Simulation summary

rhombohedral BeZnSeTe (#160) by r2SCAN+rVV10 => volume 22.6 Å³ per atom
monoclinic Mg2ZrO4 (#12) by GGA-PBEsol => volume 12.9 Å³ per atom
tetragonal Co8SiGe (#83) by GGA-PBEsol => volume 10.5 Å³ per atom
tetragonal Hf3RuGa2 (#123) by DFT-LDA => volume 16.9 Å³ per atom
YZrIn (I4mm) by HISS => volume 25.6 Å³ per atom
cubic Ca3GaO (#221) by DFT-LDA => volume 20.5 Å³ per atom
monoclinic La4SeS3At4 (#8) by HSE06+D3(BJ) => volume 34.9 Å³ per atom
tetragonal AuCu2Zn (#123) by optB88-vdW => volume 13.9 Å³ per atom
hexagonal TiAs (#187), biaxially strained by -3% in the (0001) plane by GGA-PBEsol => volume 16.4 Å³ per atom
NbOCl2Br (C2/m), at 2 GPa by r2SCAN+D3(BJ) => volume 22.0 Å³ per atom
rhombohedral NaFeSe3 (#148) by GGA-PBEsol => volume 20.8 Å³ per atom
rhombohedral Sc2InGaN4 (#160) by r²SCAN => volume 11.2 Å³ per atom
α-N (#205), under an applied pressure of 3 GPa by HSE06+D3 => volume 16.0 Å³ per atom
orthorhombic Na2SnBr4 (#65) by rev-vdW-DF2 => volume 31.3 Å³ per atom
CuGaSn (Fmmm) by GGA-PBEsol => volume 17.6 Å³ per atom
Sc3CoAl3Ge2 (P-62m), +1.5% biaxial strain in the (10-10) plane by SCAN+rVV10 => volume 16.9 Å³ per atom